{"formula": "Al15GeC8O8", "sg": "R-3m", "xc": "LDA", "computed largest gap near E_F [eV]": 0.498, "computed HOMO-LUMO energy gap ΔE_HL [eV]": 0.000}
{"formula": "coesite (SiO2)", "sg": "C2/c", "case": "Se dopant on an O site (site 2 of 5), 1 of 16 replaced", "xc": "sX-LDA", "computed largest gap near E_F [eV]": 4.647, "computed HOMO-LUMO energy gap ΔE_HL [eV]": 4.647, "expt.": "undoped SiO2 (amorphous): band gap = 9.1 eV"}
{"formula": "ScInAlN3", "sg": "P2/m", "case": "neutral In monovacancy (site 2 of 2), supercell of 48 atoms", "xc": "r2SCAN", "computed largest gap near E_F [eV]": 1.750, "computed HOMO-LUMO energy gap ΔE_HL [eV]": 0.000}
{"formula": "Cd6SSe2Te3", "sg": "Pmm2", "case": "neutral antisite Te on the Se sublattice, supercell of 24 atoms", "xc": "r2SCAN", "computed largest gap near E_F [eV]": 0.943, "computed HOMO-LUMO energy gap ΔE_HL [eV]": 0.943}
{"formula": "MgZnSn2As4", "sg": "I-4", "case": "In dopant on a Mg site, 1 of 5 replaced", "xc": "HSE06", "computed largest gap near E_F [eV]": 0.733, "computed HOMO-LUMO energy gap ΔE_HL [eV]": 0.000}
{"formula": "Mg3Cd3S4Te2", "sg": "P3m1", "xc": "r2SCAN", "computed largest gap near E_F [eV]": 0.491, "computed HOMO-LUMO energy gap ΔE_HL [eV]": 0.491}
{"formula": "Ca2Al2O5", "sg": "Ima2", "case": "Ag substituting for Ca, 1 in 8", "xc": "HSE06", "computed largest gap near E_F [eV]": 3.363, "computed HOMO-LUMO energy gap ΔE_HL [eV]": 1.627, "total magnetization of the cell [μB]": 1, "maximum site-projected spin moment [μB]": 0.426}
{"formula": "Na2PbMnCl6", "sg": "R3", "xc": "HSE06", "computed largest gap near E_F [eV]": 4.561, "computed HOMO-LUMO energy gap ΔE_HL [eV]": 4.561, "maximum site-projected spin moment [μB]": 4.629}